[r²SCAN+rVV10] ZnTe in F-43m: Pekar factor 1/ε_∞ − 1/ε_0 for hot-carrier cooling = 0.0307
[r²SCAN+rVV10] Ag2 Ba1 Se2 in #164: Pekar factor 1/ε_∞ − 1/ε_0 for hot-carrier cooling = 0.0640
[r²SCAN+rVV10] KZnSb in P63/mmc: Pekar factor 1/ε_∞ − 1/ε_0 for hot-carrier cooling = 0.0289
[r²SCAN] Li2CdSe2 in P3m1: Pekar factor 1/ε_∞ − 1/ε_0 for hot-carrier cooling = 0.1188
[r²SCAN+rVV10] As2 Au3 K3 in #166: Pekar factor 1/ε_∞ − 1/ε_0 for hot-carrier cooling = 0.0454